DFT results

According to r²SCAN, V<sub>2</sub>Co<sub>3</sub>Ga (space group Cmmm, No. 65) has a D(E<sub>F</sub>) of 0.33 per eV per atom.
At the r²SCAN level, Ca<sub>2</sub>Pd<sub>2</sub>Si (space group C2/c, No. 15) shows a D(E<sub>F</sub>) of 0.50 per eV per atom.
According to r²SCAN, CoPd2Te2 (space group Ibam) has a D(E<sub>F</sub>) of 0.39 per eV per atom.
At the r²SCAN level, full-Heusler Pd<sub>2</sub>MnGe shows a D(E<sub>F</sub>) of 0.41 per eV per atom.
At the r²SCAN level, W<sub>2</sub>Co<sub>3</sub>Rh<sub>3</sub> (space group P-6m2, No. 187) shows a D(E<sub>F</sub>) of 0.56 per eV per atom.
At the r²SCAN level, Ti<sub>2</sub>Co<sub>2</sub>RhIrSi<sub>2</sub> (space group P-4m2, No. 115) shows a D(E<sub>F</sub>) of 0.032 per eV per atom.
At the r²SCAN level, SrPt2Al3 (space group C2/m) shows a D(E<sub>F</sub>) of 0.42 per eV per atom.
According to r²SCAN+rVV10, Sr<sub>2</sub>Ag<sub>2</sub>BiAs (space group P-6m2, No. 187) has a D(E<sub>F</sub>) of 0.017 per eV per atom.
According to r²SCAN, Gd<sub>9</sub>Bi<sub>5</sub>O<sub>5</sub> (space group P4/n, No. 85) has a D(E<sub>F</sub>) of 0.29 per eV per atom.
According to r²SCAN, Au<sub>3</sub>Zn<sub>4</sub> (space group R-3m, No. 166) has a D(E<sub>F</sub>) of 0.26 per eV per atom.
At the r²SCAN+rVV10 level, CsMo6Te7 (space group R-3) shows a D(E<sub>F</sub>) of 0.31 per eV per atom.
At the r²SCAN level, ScSn5 (space group Cmmm) shows a D(E<sub>F</sub>) of 0.59 per eV per atom.
According to r²SCAN+rVV10, CoFeSe<sub>4</sub> (space group P2/m, No. 10) has a D(E<sub>F</sub>) of 0.46 per eV per atom.
At the r²SCAN level, BaAgIn2Ge (space group Imm2) shows a D(E<sub>F</sub>) of 0.26 per eV per atom.
According to r²SCAN, Ti2Pt4Zn3 (space group C2/m) has a D(E<sub>F</sub>) of 0.39 per eV per atom.
According to r²SCAN, LaYAg<sub>2</sub>Sn<sub>2</sub> (space group P3m1, No. 156) has a D(E<sub>F</sub>) of 0.12 per eV per atom.